formula & case & theory & remark & result \\
\hline
OH-terminated amorphous SiO$_{2}$ (4.1 OH nm⁻²) & reaction O-H* + Ru(C6H6)(chd) → O-Ru(C6H6)(chd·H)* (Ru(C6H6)(chd) = (benzene)(1,3-cyclohexadiene)ruthenium) at a full inhibitor layer of (dimethylamino)trimethylsilane (bound by SiMe3(NMe2) + H* → SiC3H9* + C2H7N; 2.8 per nm²), less one molecule per cell,, 1.45 nm² cell, gas at 10 Pa & transition-state theory on rev-vdW-DF2//r2SCAN+rVV10 & not checked against measurements; an unconfirmed saddle; one patch of a glass that a learned potential made; the slab has a lower form; with estimated vibrations & Arrhenius activation energy for reaction from the adsorbed state (250 °C) 1.37 eV; decadic logarithm of the rate coefficient in s⁻¹ for reaction out of the adsorbed state at 250 °C -0.7; log k$_{b}$ (base 10, backward reaction, s⁻¹) at 250 °C 8.0; base-10 logarithm of the per-site forward rate in s⁻¹ at 250 °C, assuming no reverse reaction -9.9 \\
amorphous Si$_{3}$N$_{4}$ with 4.3×10¹⁴ cm⁻² NH$_{2}$ and 4.3×10¹⁴ cm⁻² NH & reaction MoF6 → MoF5* + F* at a full inhibitor layer of acetic acid (bound by AcOH + NH2* → C2H3O2* + NH3; 4.3 per nm²), 1.16 nm² cell, gas at 10 Pa & transition-state theory on rev-vdW-DF2//r2SCAN+rVV10 & not checked against measurements; from a constrained structure, not a true saddle; its edge-sharing tetrahedra may be unusually reactive; one patch of a glass that a learned potential made; the slab has a lower form; with estimated vibrations & Arrhenius activation energy for reaction from the adsorbed state (400 °C) 0.52 eV; decadic logarithm of the rate coefficient in s⁻¹ for reaction out of the adsorbed state at 400 °C 7.1; log k$_{b}$ (base 10, backward reaction, s⁻¹) at 400 °C 6.5; base-10 logarithm of the per-site forward rate in s⁻¹ at 400 °C, assuming no reverse reaction -1.8 \\